We ran DFT-PBEsol on HfZrTa2Nb2V2C8 [R3m] (remark: doubtful: the cell and its end members may not have kept one structure) and found that its energy relative to the composition-weighted average of ZrTaNbVC₄ and HfTaNbVC₄ in their R3m forms is 0.113 meV/atom.